trigonal Ga6SeTe8 [P3m1, #156]
functional: LDA
electronic density of states near the Fermi level (within about 0.4 eV): 0.450 states/eV per atom

SbTeSe4 [P2/m]
functional: optPBE-vdW
electronic density of states near the Fermi level (within about 0.4 eV): 0.361 states/eV per atom

tetragonal CuO8Zn7 [P4/mmm, #123], (110) plane strained biaxially by +2%
functional: r2SCAN+rVV10
electronic density of states near the Fermi level (within about 0.4 eV): 0.076 states/eV per atom
spin polarisation near the Fermi level: -79.63 %
maximum spin magnetic moment on a single atom: 0.641 μB

rhombohedral AgBa4Li3Pd4Zn4 [R3m, #160]
functional: PBEsol
electronic density of states near the Fermi level (within about 0.4 eV): 0.514 states/eV per atom
G_VRH: 16.15 GPa
isotropic Young's modulus in the Voigt–Reuss–Hill (VRH) scheme: 42.99 GPa
elastic stiffness c11: 82.06 GPa
elastic stiffness c12: 43.29 GPa
elastic stiffness c13: 22.42 GPa